{"compound": "ordered Bi₂S₁.₅Te₁.₅", "system": "point defect P_{S} (3-fold site) in a sheet, 1 in every 6 substituted", "method": "LDA", "remark": "doubtful: it includes the strain energy of another functional's geometry", "substitutional energy [eV]": 1.96}
{"compound": "rhombohedral Cd₂Zn₃S₃Te₂", "space_group": "R3m", "system": "point defect Sb_{Te} (site 2 of 2), 1 in every 8 substituted", "method": "optB86b-vdW", "remark": "doubtful: it includes the strain energy of another functional's geometry", "substitutional energy [eV]": 1.29}
{"compound": "zinc-blende aluminum monophosphide", "system": "point defect Zn_{Al}, 1 in every 16 substituted", "method": "PBE", "remark": "doubtful", "substitutional energy [eV]": 1.58}
{"compound": "orthorhombic TaMo₃S₈", "space_group": "Pmm2", "system": "point defect P_{S} (site 1 of 4), 1 in every 16 substituted", "method": "PBE+D3(BJ)", "substitutional energy [eV]": 2.24}